Calculated properties

| compound | space group | case | functional | remark | result | experimental value |
|---|---|---|---|---|---|---|
| Hf2TiN3 | P2/m | - | PET-OMat-S (machine-learned potential) | - | enthalpy of formation -1.79 eV per atom | - |
| PdCd3 | Pm-3m | at the lattice parameters of PdAu3 | DFT (LDA) | - | average vF 12.44 10⁵ m/s | - |
| zinc-blende CdS | F-43m | external pressure of 2 GPa | DFT-PBEsol | - | computed minimum vertical band gap 1.031 eV | CdS (sphalerite, F-43m) at ambient pressure: band gap = 2.42 eV (298 K) |
| cassiterite (SnO2) | - | ε_biax = +0.5% in the (001) plane | rigid-ion Morse (force field) | without LO-TO splitting | top zone-centre optical mode 846 cm⁻¹ | unstrained SnO2 (rutile, P42/mnm): highest zone-centre phonon = 776 cm⁻¹ (single crystal, B2g, Raman) |
| Cd7S6Se | R3m | - | PW91 | - | enthalpy of formation -0.67 eV per atom | - |
| NbTiO4 | P21/c | - | DFT-PBEsol | - | minimum distance from Nb to any other atom 1.999 Å | - |
| Al2Ir | P4/mmm | - | WC | - | enthalpy of formation -0.64 eV per atom | - |
| BiI3 | - | nanosheet | DFT-HSE06 | - | computed energy band gap 3.28 eV | - |
| InBAsSb | R3m | - | DFT-r2SCAN | - | enthalpy of formation 0.12 eV per atom | - |
| polar orthorhombic ZrO2 | - | - | DFT-r2SCAN | - | enthalpy of formation -3.73 eV per atom | ZrO2 (phase not stated): formation enthalpy = -1097 kJ/mol, or -3.79 eV/atom (298 K) |
| WMoS3Se | P3m1 | (0001) biaxial strain, ε∥ = -4.5%, ε⊥ = 0 | PBE+D3(BJ) | without LO-TO splitting | top zone-centre optical mode 481 cm⁻¹ | - |
| NbRuCoAl | P4mm | -2.4% biaxial strain in the (001) plane | DFT-PBE | without LO-TO splitting | top zone-centre optical mode 356 cm⁻¹ | - |